Simulation summary

vacancy-compensated Pbcn-HfO2 containing 3.12 at.% Y and 3.12 at.% Sc on a cation basis with 1.56% of its O sites empty, zero external stress, random alloy modelled by one Hf30YScO63 SQS by r2SCAN+rVV10 → average Bader charge of Y 2.26 e, average Bader charge of Hf 2.73 e, average Bader charge of Sc 2.10 e, average Bader charge of O -1.37 e
yttrium-doped ZrO2 in the polar Pca2_1 phase, Y on 6.25% of cation sites with compensating V_O on 1.56% of O sites, εxx = εyy = +1% referred to the polar phase's (001) plane, this phase's own lowest-energy orientation, one SQS realization, Zr30Y2O63 by r2SCAN+rVV10 → average Bader charge of Y 2.24 e, average Bader charge of Zr 2.69 e, average Bader charge of O -1.35 e